Simulation summary

r2SCAN with HSE06's shift predicts that amorphous Hf23.9Ti5.8Al4.4O65.9 (remark: a learned potential made the glass) has a calculated optical band gap (Tauc) of 4.27 eV and a refractive index at 633 nm of 2.120.
r2SCAN with HSE06's shift predicts that amorphous Si85Ca15 oxide (remark: a learned potential made the glass) has a calculated optical band gap (Tauc) of 6.79 eV and a refractive index at 633 nm of 1.508.